r²SCAN+rVV10 gives the reaction O-H* + O-VOCl2* → (O)2VOCl* + HCl (later ligand exchange; following O-H* + VOCl3 → O-VOCl2* + HCl; the grafted V is bonded to one O of the surface) on amorphous SiO$_2$ with an areal OH density of 4.1 groups/nm² (1.45 nm² slab cell) (remark: not checked against measurements; one patch of a glass that a learned potential made) a reaction energy including product desorption of 0.64 eV, a reaction energy ΔE before by-product desorption, products adsorbed of 0.37 eV and a desorption energy E$_{des}$ (gaseous product) of 0.26 eV.
RPBE//rev-vdW-DF2 gives HCHO* → CH$_2$* + O* on Rh(111) with 1.3 hfac ligands per nm² preadsorbed (1.57 nm² cell, hfac: hexafluoroacetylacetonate) (remark: not checked against measurements) a reaction energy relative to isolated adsorbed species, without coadsorbate interactions of -0.10 eV.
optB88-vdW//rev-vdW-DF2 predicts that the reaction Ir(C2H4)2(Cp)* → Ir(C2H4)2* + (Cp)* on Ir(211) (remark: this method puts whole depositions too far uphill; an adsorbate's ring lies on the surface, and has nearly left its metal) has a reaction energy relative to isolated adsorbed species, without coadsorbate interactions of -0.80 eV.
optB88-vdW//rev-vdW-DF2 gives the elementary step CH$_3$NH* + * → CH$_2$NH* + H* on Ni$_2$Al$_3$(10$\bar{1}$1) with Al termination (remark: not checked against measurements) a reaction energy relative to isolated adsorbed species, without coadsorbate interactions of -0.02 eV.